crystal	space group	case	theory	remark	result
amorphous fluorinated silicon oxide (SiOF) with 7 at.% fluorine (simulation cell Si36F8O68)	-	reaction Si-O + HCl → Si-Cl + H-O of one molecule with one Si-O bond, attack on the Si of an SiO4 unit at one 1.63 Å bond chosen for a low saddle point, leaving O shared by 2 Si with a bridging angle of 132°	r2SCAN+rVV10	the glass is a bond-switching model; the highest of 2 saddles; rough, as the saddle's unstable mode wasn't resolved	change in zero-point energy from the isolated gas molecule and empty glass to the transition state 0.13 eV
gas-phase reaction SnF3 → SnF2 + F	-	-	PBE0-D3(BJ)	-	initial-state Sn-F bond length for the ligand that is lost 1.909 Å; sum of Wiberg-Mayer bond orders to the leaving ligand 0.68; inverse compliance constant of the breaking bond 369 N/m; sum of Bader atomic charges over the leaving ligand in the reactant -0.69 e; bond snapping energy (electronic, unrelaxed fragments) 265 kJ mol⁻¹
organosilicate glass (SiCOH) with one methyl group to each Si (modelled as Si22C22O33H66)	-	one He atom, at one cell's lowest site, centred 2.4 Å from the nearest atom of the undisturbed glass, closest contact He to H 2.50 Å	rev-vdW-DF2 on r2SCAN+rVV10 geometries	not checked against measurements; the glass is a bond-switching model	dissolution energy (referenced to the free gas, negative if favorable) -0.04 eV
Mg + Mg system (two neutral atoms in free space)	-	zero of energy at infinitely separated atoms, lowest electronic state obtained	scalar-relativistic MP2	not checked against measurements	interatomic potential at 0.35 Å 972.4 eV; interatomic potential at 0.4 Å 698.0 eV; interatomic potential at 0.45 Å 521.1 eV; interatomic potential at 0.5 Å 404.5 eV; interatomic potential at 0.6 Å 267.9 eV; interatomic potential at 0.7 Å 162.8 eV
Co at the coincidence interface of Mo(110) with Ta-terminated WC-type TaN(0001)	-	one solute atom per 1.05 nm², matched at 15:14 surface cells, rotated by 0.4°, TaN strained by 1.4% and -0.7%	RPBE	the same calculation in r2SCAN missed its lab check; an idealized interface, with no sites tried inside the TaN	Rice-Wang change in work of separation per solute atom, solute on the Mo fracture surface (negative if embrittling) -0.22 eV
surface reaction NH2_ads → NH_ads + H_ads on IrAl(110), Al/Ir termination	-	-	r2SCAN+rVV10//rev-vdW-DF2	not checked against measurements	reaction energy E_rxn, non-interacting separate adsorbates -0.26 eV
fluorinated bixbyite In2O3(111), with 3.4 F per nm²	-	reaction In(HCOO)2* + F* + HCOOH(g) → In(HCOO)3* + HF(g) at a top In atom (originally bonded to 3 O and 3 F), 1.78 nm² cell	RPBE//r2SCAN+rVV10	not checked against measurements; a state may be metastable	reaction energy for uptake of the ligand 0.59 eV
C on Se's site in free-standing monolayer 1T-HfSe2	-	-	rev-vdW-DF2	-	favored charge state with the Fermi energy at the gap centre -1 e
vacuum-separated Hf0.5Zr0.5O2 (011) slab containing 8 cation planes and constructed from the non-centrosymmetric orthorhombic structure (space group Pca2_1)	-	polar axis along c, alternating Hf and Zr planes, 1 HCl adsorbed per 37 Å² surface cell on each side	one-shot HSE06 on r2SCAN+rVV10 orbitals and geometries	this method missed its lab check; it may have no barrier to the lower form; sensitive to the arrangement of H; only metastable; the k-mesh can miss a band edge	E_vac − E_VBM(bulk) at the positive polar surface 7.42 eV; depth of the bulk valence band maximum below the vacuum level of the negative polar face 10.03 eV
vacancy of oxygen at the 180-degree domain wall on (110) in polar orthorhombic (Pca21) Hf0.5Zr0.5O2	-	with the tetragonal pattern reversed and the polar layers in register, cations ordered in planes that alternate along c, charge +2, defect at (0.25, 0.75, 0.25) of the non-polar parent's cell, 3-fold O site, one defect per 74 Å² of wall	LDA on r2SCAN+rVV10 geometries	not checked against measurements; uncorrected for its images' field, which can attract the wall	E_bind (defect–wall, positive when attractive) 0.746 eV; energy difference between the two domains (absolute value) 0.000 eV
a shorted capacitor of polar (Pca21) HfO2 (001) between V-ended VN(111) electrodes	-	8 cation planes thick, rock-salt VN strained to fit the film, abrupt single-domain model, polarization counted from cubic fluorite	spin-polarized r2SCAN+rVV10 on geometries relaxed without spin	the same calculation in HSE06 missed its lab check	n-type Schottky barrier with polarisation pointing away from the interface 1.48 eV; Φn (P pointing toward the interface) 1.82 eV; Schottky barrier for holes ΦBp (P away from the contact) 3.51 eV; Schottky barrier for holes ΦBp (P toward the contact) 3.18 eV
cubic rocksalt (B1) Al0.67Sc0.33N with 8.33% boron substitution on the cation sublattice	-	stress-free, Al28Sc16B4N48 SQS supercell, one configuration	r2SCAN+rVV10	-	V/N_cation 18.92 Å³
Aurivillius-phase strontium bismuth tantalate	Cmc2_1	substitutional In impurity at the Sr site	r2SCAN	-	number of unpaired electrons in the +1 charge state 0.0; number of unpaired electrons in the 0 charge state 1; number of unpaired electrons in the -1 charge state 0.0
(OH + H)/Si0.5Ge0.5(100) (Si–OH and Ge–H on each dimer, alternate sides of the row)	-	surface O atom (bonded to H and Si, and to Mo of the adsorbate; 0.1 Å below the adsorbate-free surface's top heavy atom) beside intact adsorbed MoO2Cl2, adsorption density 0.82 nm⁻²	r2SCAN on r2SCAN+rVV10 geometries	one random arrangement of the alloy; at best metastable, as a reacted form is lower	net Bader charge of the oxygen atom in the ground state -1.47 e; Bader charge of O with the core hole (hole charge included) -0.98 e
bare Mo(110)	-	reaction MoCl5 → MoCl4* + Cl* at a full inhibitor layer of pinacolborane (bound by HBpin → BC6H12O2* + ½ H2; 2.6 per nm²), 1.54 nm² cell, gas at 10 Pa	transition-state theory on rev-vdW-DF2//r2SCAN+rVV10	not checked against measurements; a product has no bond to the surface, and might desorb; an unconfirmed saddle; each molecule is taken to wait as the bound ion; with estimated vibrations	log10 kr (reverse reaction, kr in s⁻¹) at 400 °C 0.3
amorphous oxide with a metal composition of In:Ga:Zn = 3:1:2	-	H atom (neighbours In at 1.88 Å (which has 5 O), In at 2.05 Å (4 O); nearest O at 2.56 and 2.57 Å) at an O vacancy holding two H (charge 0; as two H on metals; the missing O was bonded to 2 In and 1 Ga; nearest metals Ga at 1.8 Å, In at 2.1 Å, In at 2.4 Å, Ga at 3.4 Å and Zn at 3.5 Å)	LAK on r2SCAN geometries	such values missed their lab check, which had only other elements; a learned potential made the glass	nuclear quadrupole coupling constant C_Q of ²H 0.038 MHz; ηQ 0.58